Calculated properties

We ran HSE06 on a Si vacancy with added 2 H near the interface of pseudomorphic Si0.75Ge0.25 on Si(001) (3.4 angstroms inside the Si0.75Ge0.25 from interface 1) (remark: one site in one model; this method missed its lab check) and found that its Et − Ev (0/-1), Si0.75Ge0.25 is 0.73 eV. When a vacant Si site near the interface between a SiO2 overlayer and Si0.75Ge0.25(110) constrained to the in-plane lattice of Si (6.5 Å from interface 2 on the Si0.75Ge0.25 side, at a site with 2 Ge and 2 Si nearest neighbours) is calculated with HSE06 (remark: one site in one model; one charge is only metastable; a nearby site is lower; a lower state of another sort isn't counted; this method missed its lab check), the Et − Ev (-1/-2), Si0.75Ge0.25 is 0.93 eV, the conduction band minimum of Si0.75Ge0.25 minus the (-1/-2) charge transition level is -0.04 eV, the Fermi level above the amorphous SiO2 VBM at which charge states -1 and -2 have equal formation energy is 4.79 eV and the separation between the amorphous SiO2 conduction-band edge and the -1/-2 trap level, EC − Et is 2.69 eV.